Simulation summary

## Zr₃Pt₂NiGa₃ in P6̄2m
HSE06 hybrid DFT results
remark: doubtful: it includes the strain energy of another functional's geometry
ΔE_f: -1.01 eV/atom

## GaAl2N2P in Cm, -1.2% biaxial strain in the (100) plane
r2SCAN meta-GGA results
calculated band gap: 0.29 eV

## Na₂MoO₂Se₂ in C2/c
HSE06 hybrid DFT results
remark: doubtful: it relaxed to a cell whose proportions differ from the given one's by over 8%; without LO-TO splitting
maximum zone-center phonon frequency (no LO-TO splitting): 931 cm^-1

## palladium diphosphide (PdP₂) in C2/c, -1.6% [001] uniaxial strain
r2SCAN meta-GGA results
average volume per atom: 16.7 Å^3/atom